[rev-vdW-DF2] nickel replacing one tantalum atom 0.6 Å below the nitrogen-terminated (10-11) face of ε-phase TaN: vertical position of Ni above the clean surface's outermost atoms = -0.85 Å, Ni off-centering distance = 0.63 Å, nearest Ni–N separation = 1.92 Å, nearest Ni–Ta separation = 2.54 Å, Bader net atomic charge Q(Ni) = 0.23 e, largest shift in a host atom's position = 0.20 Å